DFT results

Calculations on an isolated sheet of Al3BP4 with PET-OMat-S+D3(BJ) (machine-learned potential) (remark: doubtful: the cell and its end members may not have kept one structure) yield an energy of mixing from BP and AlP as such sheets of 138.0 meV/atom.